the reaction O3* → O2* + O* on Ir(111) precovered with 2.9 PF3 per nm², 1.03 nm² cell by harmonic transition-state theory on r2SCAN+rVV10//rev-vdW-DF2 (remark: the same calculation in rev-vdW-DF2 missed its lab check on clean surfaces' barriers; a stray imaginary mode, so a lower structure may lie near; an adsorbed state may be short-lived; it may split as it lands; no saddle, as the path falls straight to the products) -> log10 k_fwd (s⁻¹) at 200 °C 12.0, log10 k_fwd (s⁻¹) at 300 °C 12.0, log10 k_fwd (s⁻¹) at 400 °C 12.0
reaction Al(N(CH3)2)(dmap)* → Al(N(CH3)2)* + dmap* on Al-terminated NiAl(100), dmap: 1-dimethylamino-2-propoxide by harmonic transition-state theory on RPBE//rev-vdW-DF2 (remark: only an estimate, as no saddle converged) -> log10 k_fwd (s⁻¹) at 200 °C 5.5, log10 k_fwd (s⁻¹) at 300 °C 7.0, log10 k_fwd (s⁻¹) at 400 °C 8.0, log10(k_rev/s⁻¹) at 300 °C, per site at unit coverages 6.6
the reaction CH3CH2I* → CH2CH2I* + H* on Ru(0001) precovered with 1.3 dmbd per nm², 1.59 nm² cell, dmbd: 2,3-dimethylbutadiene by harmonic transition-state theory on rev-vdW-DF2 (remark: this method missed its lab check on clean surfaces' barriers; may be too fast, as any rise to the separated fragments isn't counted; a reactant or product has no intact minimum; further bonds break past the saddle) -> log10 k_fwd (s⁻¹) at 200 °C 12.3, log10 k_fwd (s⁻¹) at 300 °C 12.4, log10 k_fwd (s⁻¹) at 400 °C 12.5
reaction Cu(hfac)* → Cu* + hfac* on Al/Cu-terminated η2-CuAl(001) (axes b < c < a), hfac: hexafluoroacetylacetonate by harmonic transition-state theory on rev-vdW-DF2 (remark: this method missed its lab check on barriers) -> log10 k_fwd (s⁻¹) at 200 °C 4.0, log10 k_fwd (s⁻¹) at 300 °C 5.5, log10 k_fwd (s⁻¹) at 400 °C 6.6, log10(k_rev/s⁻¹) at 300 °C, per site at unit coverages 6.4